Within DFT-PBEsol, a Zr atom occupying a Hf lattice site (Zr_Hf) (site 2 of 2) in HfTaN2 (space group Amm2) (16.7% Zr-doped) is found to have a density of states N(E) averaged over approximately EF ± 0.4 eV of 0.318 states/eV per atom.
Within DFT (r2SCAN), Nb3CoNi7 (space group Cm) is found to have a density of states N(E) averaged over approximately EF ± 0.4 eV of 0.620 states/eV per atom.
Within DFT (r2SCAN), ZrTe2 (space group P-3m1) is found to have a density of states N(E) averaged over approximately EF ± 0.4 eV of 0.287 states/eV per atom.
RuCuAl12 (space group Amm2) was studied in DFT (r2SCAN), where its density of states N(E) averaged over approximately EF ± 0.4 eV equals 0.388 states/eV per atom.
Ta2NbC3 (space group P-3m1) was studied in DFT-PBE, where its density of states N(E) averaged over approximately EF ± 0.4 eV equals 0.339 states/eV per atom.
Within DFT-PBE, Hf4Al2CN (space group P-3m1) is found to have a density of states N(E) averaged over approximately EF ± 0.4 eV of 0.339 states/eV per atom.
A P atom occupying a Ge lattice site (P_Ge) (next to 2 Ge and 2 Sn) in ordered Sn0.5Ge0.5 (space group Pm) (6.25% P-doped) was studied in DFT (LDA), where its density of states N(E) averaged over approximately EF ± 0.4 eV equals 0.112 states/eV per atom.
Within DFT-PBE, VPt3 (space group Pm-3m) is found to have a density of states N(E) averaged over approximately EF ± 0.4 eV of 1.065 states/eV per atom, a spin polarization near EF of 67.04 % and a highest spin moment of any atom of 1.438 μ_B. Experimentally, VPt3 (phase not stated) has an ordered moment of 1 μB (for V, 1.7 K, atomically ordered).
P substituting for Se (site 3 of 4) in TaMoSe2Te2 (space group P1) (1 in 8) was studied in PBE+D3(BJ) (remark: doubtful), where its density of states N(E) averaged over approximately EF ± 0.4 eV equals 0.549 states/eV per atom.
A neutral Ge interstitial (Ge_i) in ordered Sn0.25Si0.25Ge0.5 (space group Pmn21) (simulation box of 32 atoms) was studied in DFT (r2SCAN), where its density of states N(E) averaged over approximately EF ± 0.4 eV equals 0.199 states/eV per atom.
A neutral Si vacancy (next to 2 Si, 3 Ti and 4 Zr) in ZrTiSi2 (space group Pmn21) (32-atom cell) was studied in DFT (r2SCAN), where its density of states N(E) averaged over approximately EF ± 0.4 eV equals 0.481 states/eV per atom.
Pb substituting for In in InBi (space group F-43m) (1 in 16) was studied in DFT-PBEsol, where its density of states N(E) averaged over approximately EF ± 0.4 eV equals 0.174 states/eV per atom.
WTi3Si3Ge (space group Pm) was studied in DFT-PBE, where its density of states N(E) averaged over approximately EF ± 0.4 eV equals 0.591 states/eV per atom.
A neutral As antisite on the In site (As_In) (next to 6 Sb) in In3AsSb2 (space group P-3m1) (simulation box of 24 atoms) was studied in r2SCAN+rVV10, where its density of states N(E) averaged over approximately EF ± 0.4 eV equals 0.444 states/eV per atom.
Within DFT (r2SCAN), a neutral C interstitial defect (C_i) in monoclinic BaBiO3 (space group C2/m) (simulation box of 30 atoms) is found to have a density of states N(E) averaged over approximately EF ± 0.4 eV of 0.025 states/eV per atom.
Within DFT-PBE, B substituting for C (next to 2 Hf and 4 Ta) in HfTa3C4 (space group R-3m) (under +3% of biaxial strain in the (111) plane, 1 in 16) is found to have a density of states N(E) averaged over approximately EF ± 0.4 eV of 0.312 states/eV per atom.
A Co atom occupying a Cu lattice site (Co_Cu) in BaYCu2O5 (space group P4/mmm) (sublattice concentration 1/8) was studied in DFT-PBE, where its density of states N(E) averaged over approximately EF ± 0.4 eV equals 0.432 states/eV per atom, its spin polarization near EF equals -2.25 % and its highest spin moment of any atom equals 1.121 μ_B.
Within DFT-PBE, Ir5Co3Al8 (space group Amm2) is found to have a density of states N(E) averaged over approximately EF ± 0.4 eV of 0.297 states/eV per atom.
Within DFT (LDA), F substituting for O (4-fold site) in Sr2RuHfO6 (space group I4/m) (16.7% F) (remark: doubtful: the average over energy may be far from the value at the Fermi level itself, and can even change the other way) is found to have a density of states N(E) averaged over approximately EF ± 0.4 eV of 0.352 states/eV per atom and a spin polarization near EF of -46.14 %.
Within DFT-PBE, a neutral Ca vacancy defect (Vac_Ca) (site 2 of 2) in Ca3LaSi8 (space group P-4m2) (simulation box of 24 atoms) is found to have a density of states N(E) averaged over approximately EF ± 0.4 eV of 0.337 states/eV per atom.
A P atom occupying a Si lattice site (P_Si) (next to 4 C) in SiC (space group Pmma) (sublattice concentration 1/16) was studied in WC, where its density of states N(E) averaged over approximately EF ± 0.4 eV equals 0.199 states/eV per atom.
Within rSCAN, Fe4SbAs (space group P4mm) is found to have a density of states N(E) averaged over approximately EF ± 0.4 eV of 0.682 states/eV per atom, a spin polarization near EF of -38.82 % and a highest spin moment of any atom of 2.740 μ_B.
Mn5Pt3Ni4 (space group Pm) was studied in DFT (LDA) (remark: not the ground state; doubtful), where its density of states N(E) averaged over approximately EF ± 0.4 eV equals 1.314 states/eV per atom, its spin polarization near EF equals 5.62 % and its highest spin moment of any atom equals 2.873 μ_B.
A neutral C vacancy defect (Vac_C) in LaCo2C2 (space group I4/mmm) (simulation box of 25 atoms) was studied in DFT-PBEsol, where its density of states N(E) averaged over approximately EF ± 0.4 eV equals 0.478 states/eV per atom.
An O atom occupying a N lattice site (O_N) (next to 3 Mo and 3 W) in W2MoN3 (space group Pmn21) (8.33% O-doped) was studied in PW91, where its density of states N(E) averaged over approximately EF ± 0.4 eV equals 0.465 states/eV per atom.
Within DFT (LDA), a freestanding sheet of C2As2Te is found to have a density of states N(E) averaged over approximately EF ± 0.4 eV of 0.232 states/eV per atom.
Within r2SCAN+SOC, In substituting for Al (site 1 of 2) in D022 VAl3 (space group I4/mmm) (1 in 27) is found to have a density of states N(E) averaged over approximately EF ± 0.4 eV of 0.210 states/eV per atom.
A neutral C vacancy defect (Vac_C) in TiNbC (space group P3m1) (simulation box of 27 atoms) was studied in DFT (r2SCAN), where its density of states N(E) averaged over approximately EF ± 0.4 eV equals 0.716 states/eV per atom.
SrSnP (space group P4/nmm) was studied in SCAN (remark: doubtful: the average over energy may be far from the value at the Fermi level itself, and can even change the other way), where its density of states N(E) averaged over approximately EF ± 0.4 eV equals 0.253 states/eV per atom.
C at a substitutional site (C_Ge) in Ge-IV (sublattice concentration 1/32) was studied in GFN1-xTB (tight binding), where its density of states N(E) averaged over approximately EF ± 0.4 eV equals 0.219 states/eV per atom.
Within DFT (r2SCAN), a Cl atom occupying a S lattice site (Cl_S) (next to 3 Ta) in TaWS4 (space group P-6m2) (6.25% Cl-doped) is found to have a density of states N(E) averaged over approximately EF ± 0.4 eV of 0.238 states/eV per atom.
Pb substituting for Hf (site 2 of 3) in Hf3CN2 (space group P-3m1) (16.7% Pb) was studied in rSCAN, where its density of states N(E) averaged over approximately EF ± 0.4 eV equals 0.178 states/eV per atom.